First-principles data

We ran PBEsol+D3(BJ) on ordered LiIn$_{0.5}$Al$_{0.5}$SeS (C2) (remark: doubtful: it includes the strain energy of another functional's geometry) and found that its ΔH$_{mix}$ relative to Li$_{2}$InAlSe$_{4}$ (I$\bar{4}$2m) and Li$_{2}$InAlS$_{4}$ (I$\bar{4}$2m) is 0.413 meV per atom.